Q: What does vdW-DF-C09 give for B1 Ru1 (10-10) (P6_3/mmc, hexagonal) (7.4 Å thick)?
A: The electron work function is 5.12 eV.

Task: estimate the DFT (PBEsol) result for a neutral Ni vacancy in RuNi2Cu (P-6m2) (36-atom cell).
Answer: D(E) averaged from about 0.4 eV below to about 0.4 eV above EF 1.206 states/eV per atom

Q: What does r2SCAN meta-GGA give for ordered IrSbSe0.75S0.25 (R3, rhombohedral)?
A: The formation energy from the elements is -0.56 eV per atom.

Task: estimate the r2SCAN+SOC result for Zn_Si^{×} in Ba1 Ge1 Si1 Zn2 (I4mm, tetragonal) (25 atoms per supercell).
Answer: D(E) averaged from about 0.4 eV below to about 0.4 eV above EF 0.212 states/eV per atom

Task: estimate the DFT-LDA result for V_Br^{×} (site 1 of 2) in Br2 Cs1 F1 Sn1 (P-1, triclinic) (30 atoms per supercell).
Answer: calculated maximum gap around the Fermi energy 1.872 eV and calculated electronic gap between occupied and empty levels 0.467 eV

Q: What does r2SCAN meta-GGA give for a neutral Te vacancy (site 2 of 4) in MgCd4SeTe4 (Cm) (30-atom cell)?
A: The average displacement of first-nearest-neighbor atoms away from the defect site is -0.398 Å and the maximum host-atom displacement is 0.856 Å.

Task: estimate the HSE06 hybrid DFT result for La substituting for Mo in WC-type MoN (P-6m2) (5.56% La) (remark: doubtful: the cell isn't fully relaxed).
Answer: D(E) averaged from about 0.4 eV below to about 0.4 eV above EF 0.338 states/eV per atom

Q: What does DFT (PBEsol) give for V_Te^{×} (site 4 of 5) in Cd3 Se1 Te5 Zn3 (P3m1, trigonal) (36-atom supercell, elemental reference states)?
A: The energy of formation is 2.19 eV.

Task: estimate the r2SCAN meta-GGA result for Ag1 Al6 (11-20) (R-3m, rhombohedral) (4.3 Å thick).
Answer: D(E) averaged from about 0.2 eV below to about 0.2 eV above EF 0.421 states/eV per atom

Q: What does vdW-DF-cx give for ordered Cs0.5Rb0.5VN2 (F-43m, cubic)?
A: The mean atomic volume is 17.8 Å3/atom.

Q: What does AM05 give for Cs1 H3 Li2 O3 (P2_1/m, monoclinic)?
A: The calculated maximum gap around the Fermi energy is 4.335 eV and the calculated electronic gap between occupied and empty levels is 4.335 eV.

Q: What does HSE06 hybrid DFT give for Al5 Ge1 In2 Sb6 (P1, triclinic) (far configuration) (remark: doubtful: it includes the strain energy of another functional's geometry)?
A: The E(pair) − E(isolated defects) is 0.158 eV.